DFT results

Q: What does r2SCAN give for La2Mn3IrSi4 (space group P-4m2)?
A: The average Bader volume of La is 20.8 Å3, the average Bader volume of Mn is 13.7 Å3, the average Bader volume of Ir is 23.4 Å3 and the average Bader volume of Si is 19.0 Å3.

Q: What does r2SCAN give for Mg5Rh6Te (space group Cmmm)?
A: The average Bader volume of Mg is 5.1 Å3, the average Bader volume of Rh is 22.7 Å3 and the average Bader volume of Te is 18.0 Å3.

Q: What does r2SCAN give for CsPa2F11 (space group Ibam)?
A: The average Bader volume of Cs is 36.1 Å3, the average Bader volume of Pa is 15.4 Å3 and the average Bader volume of F is 16.8 Å3.

Task: estimate the r2SCAN result for V₂Co₂Zn (space group P4/mbm, #127).
Answer: average Bader volume of V 9.9 Å3, average Bader volume of Co 13.8 Å3 and average Bader volume of Zn 13.8 Å3

Q: What does r2SCAN+rVV10 give for LaSiBi (space group Cmcm)?
A: The average Bader volume of La is 23.6 Å3, the average Bader volume of Si is 22.1 Å3 and the average Bader volume of Bi is 37.7 Å3.

Task: estimate the r2SCAN result for Sr₂Ge₂S₅ (space group P2₁/c, #14).
Answer: average Bader volume of Sr 19.3 Å3, average Bader volume of Ge 14.5 Å3 and average Bader volume of S 29.9 Å3

Task: estimate the r2SCAN+rVV10 result for Cs₂AgTaSe₄ (space group Fddd, #70).
Answer: average Bader volume of Cs 39.2 Å3, average Bader volume of Ag 23.0 Å3, average Bader volume of Ta 15.6 Å3 and average Bader volume of Se 39.7 Å3

Q: What does r2SCAN give for Na₂TiSb₂S₆ (space group C2/m, #12)?
A: The average Bader volume of Na is 9.6 Å3, the average Bader volume of Ti is 9.3 Å3, the average Bader volume of Sb is 19.3 Å3 and the average Bader volume of S is 30.6 Å3.

Task: estimate the r2SCAN result for Nb4MoMn5 (space group P4/mmm).
Answer: average Bader volume of Nb 14.8 Å3, average Bader volume of Mo 16.6 Å3 and average Bader volume of Mn 13.9 Å3

Task: estimate the r2SCAN result for NbRuGe (space group P6̄2m, #189).
Answer: average Bader volume of Nb 14.1 Å3, average Bader volume of Ru 16.9 Å3 and average Bader volume of Ge 15.1 Å3

Q: What does r2SCAN+rVV10 give for C₆H₉ClN₂ (space group P1̄, #2)?
A: The average Bader volume of C is 9.4 Å3, the average Bader volume of H is 6.3 Å3, the average Bader volume of N is 11.7 Å3 and the average Bader volume of Cl is 30.7 Å3.

Task: estimate the r2SCAN+U result for NaMnAlF6 (space group P-31c).
Answer: average Bader volume of Na 7.5 Å3, average Bader volume of Mn 10.4 Å3, average Bader volume of Al 3.0 Å3 and average Bader volume of F 13.9 Å3

Task: estimate the r2SCAN result for YAuZn (space group P6̄2m, #189).
Answer: average Bader volume of Y 15.5 Å3, average Bader volume of Au 28.3 Å3 and average Bader volume of Zn 17.9 Å3

Task: estimate the r2SCAN result for Ca₂Cu₃Si₅ (space group Ibam, #72).
Answer: average Bader volume of Ca 12.9 Å3, average Bader volume of Cu 15.3 Å3 and average Bader volume of Si 18.1 Å3

Q: What does r2SCAN give for BaNi₂Sb₂ (space group I4/mmm, #139)?
A: The average Bader volume of Ba is 26.3 Å3, the average Bader volume of Ni is 15.9 Å3 and the average Bader volume of Sb is 28.3 Å3.

Q: What does r2SCAN give for SrIrAgGe (space group P4/nmm, #129)?
A: The average Bader volume of Sr is 19.7 Å3, the average Bader volume of Ir is 20.9 Å3, the average Bader volume of Ag is 29.0 Å3 and the average Bader volume of Ge is 22.1 Å3.